| Crystal | Case | Functional | Remark | Result |
|---|---|---|---|---|
| aqueous H2O2/HF oxidation of the Si-H bond, with SiH(SiH3)2-H as a cluster model of silicon | 1 mol dm⁻³ preassociated etchant, 3 further water molecules treated explicitly, oxidation in one elementary step | r²SCAN-D4/SMD//B3LYP-D4 | this method missed its lab check; the change with temperature is unreliable; another saddle is lower in this method | base-10 logarithm of the per-bond Eyring rate in s⁻¹ at 80 °C and a pre-associated etchant concentration of 1 mol L⁻¹ -3.8 |
| aqueous-phase scission of the silicon–oxygen bond in Si(OH)3-OSi(OH)3 (a molecular model for SiO2) by HF | no extra explicit H2O, [etchant] = 1 M, associative mechanism | DLPNO-CCSD(T)/CBS//B3LYP-D4 plus ωB97M-V/SMD solvation | this method missed its lab check; the change with temperature is unreliable | lg(k/s⁻¹) per bond from Eyring theory at 80 °C and c(etchant) = 1 mol/L -3.4 |
| wet-chemical Ge-Si bond oxidation in SiGe (GeH3-SiH3 cluster) by aqueous H2O2 containing HCl | 1 mol dm⁻³ preassociated etchant, 3 further water molecules treated explicitly, oxidation in one elementary step | ωB97M-V/C-PCM//B3LYP-D4 | this method missed its lab check; the change with temperature is unreliable; ωB97M-V's barriers for Ge and SiGe are far above those from measured etch rates | base-10 logarithm of the per-bond Eyring rate in s⁻¹ at 80 °C and a pre-associated etchant concentration of 1 mol L⁻¹ -9.7 |
| aqueous-phase Hf–O bond scission in the cluster model Hf(OH)3–OAl(OH)2(H2O) of doped or mixed HfO2, etchant HF2⁻ | 3 additional explicit H₂O, etchant at 1 mol L⁻¹, path starting with binding of the new group at the metal center | r²SCAN-D4/SMD//B3LYP-D4 | this method missed its lab check; the change with temperature is unreliable; the metal has fewer neighbors than in many solids, so may react far more easily than its film; the metal may hold too few waters; ωB97M-V's barriers on metals are below measured ones; forms with a further bridge, which can be much lower, were left out | lg(k/s⁻¹) per bond from Eyring theory at 80 °C and c(etchant) = 1 mol/L 7.0 |
| aqueous-phase scission of the aluminum–oxygen bond in Al(OH)F(H2O)-OAl(OH)2(H2O) (a molecular model for Al2O3) by HCl | 3 additional explicit water molecules, 1 M preassociated etchant, incoming ligand binds to the metal first | ωB97M-V/C-PCM//B3LYP-D4 | this method missed its lab check; the change with temperature is unreliable; the metal has fewer neighbors than in many solids, so may react far more easily than its film; the metal may hold too few waters; ωB97M-V's barriers on metals are below measured ones; forms with a further bridge, which can be much lower, were left out | base-10 logarithm of the per-bond Eyring rate in s⁻¹ at 80 °C and a pre-associated etchant concentration of 1 mol L⁻¹ 3.6 |
| H3O⁺-promoted hydrolysis of the Ge–O bond of the SiGe oxide model cluster Ge(OH)3-OSiH3 in water | no extra explicit H2O, [etchant] = 1 M, associative mechanism | LC-ωPBE-D3(BJ)/SMD//B3LYP-D4 | this method missed its lab check; the change with temperature is unreliable; with so few waters the barrier may be far off | lg(k/s⁻¹) per bond from Eyring theory at 80 °C and c(etchant) = 1 mol/L 3.5; lg(k/s⁻¹) per bond from Eyring theory at 160 °C and c(etchant) = 1 mol/L 3.9 |
| the aqueous cleavage of the Si-O bond of Si(OH)F2-OH by H2F3⁻ | 3 further explicit waters, etchant at 1 mol/L, associative path | ωB97M-V/C-PCM//B3LYP-D4 | this method missed its lab check; the change with temperature is unreliable | lg(k/s⁻¹) per bond from Eyring theory at 80 °C and c(etchant) = 1 mol/L 6.3 |
| solution-phase oxidation by ClO⁻ of the Si–Si linkage in SiH(SiH3)F–SiH3 (a cluster mimicking silicon, with water as solvent) | 3 additional explicit water molecules, 1 M etchant, stepwise oxidation | DLPNO-CCSD(T)/CBS//B3LYP-D4 plus ωB97M-V/SMD solvation | this method missed its lab check; the change with temperature is unreliable; only the oxidant's O transfer was searched, and its Cl transfer may be much faster | lg(k/s⁻¹) per bond from Eyring theory at 80 °C and c(etchant) = 1 mol/L 5.4 |
| the aqueous cleavage of the Si-Si bond of SiH3-SiH3 (a cluster model of silicon) by HF2⁻ | 4 further explicit waters, etchant at 1 mol/L, associative path | DLPNO-CCSD(T)/CBS//B3LYP-D4 plus ωB97M-V/SMD solvation | this method missed its lab check; the change with temperature is unreliable | lg(k/s⁻¹) per bond from Eyring theory at 80 °C and c(etchant) = 1 mol/L -4.8 |
| the aqueous oxidation of the Si-Ge bond of SiH(GeH3)(OH)-GeH3 (a cluster model of SiGe) by H2SO5 | 3 further explicit waters, etchant at 1 mol/L, its parts already together, multistep oxidation | LC-ωPBE-D3(BJ)/SMD//B3LYP-D4 | this method missed its lab check; the change with temperature is unreliable; ωB97M-V's barriers for Ge and SiGe are far above those from measured etch rates | base-10 logarithm of the per-bond Eyring rate in s⁻¹ at 80 °C and a pre-associated etchant concentration of 1 mol L⁻¹ -4.8; base-10 logarithm of the per-bond Eyring rate in s⁻¹ at 130 °C and a pre-associated etchant concentration of 1 mol L⁻¹ -3.7 |
| aqueous-phase scission of the scandium–oxygen bond in ScCl2(H2O)-OSc(OH)2(H2O) (a molecular model for Sc2O3) by H3PO4 | 3 additional explicit H₂O, etchant at 1 mol L⁻¹, path starting with binding of the new group at the metal center | r²SCAN-D4/SMD//B3LYP-D4 | this method missed its lab check; the change with temperature is unreliable; the metal has fewer neighbors than in many solids, so may react far more easily than its film; the metal may hold too few waters; ωB97M-V's barriers on metals are below measured ones; forms with a further bridge, which can be much lower, were left out | lg(k/s⁻¹) per bond from Eyring theory at 80 °C and c(etchant) = 1 mol/L 7.1; lg(k/s⁻¹) per bond from Eyring theory at 160 °C and c(etchant) = 1 mol/L 7.9 |
| Ge-H scission by HF2⁻ (aq., Ge(GeH3)(SiH3)2-H cluster for SiGe) | 3 additional explicit water molecules, 1 M etchant, direct pathway without adduct formation | r²SCAN-D4/SMD//B3LYP-D4 | this method missed its lab check; the change with temperature is unreliable; ωB97M-V's barriers for Ge and SiGe are far above those from measured etch rates | lg(k/s⁻¹) per bond from Eyring theory at 80 °C and c(etchant) = 1 mol/L -7.1 |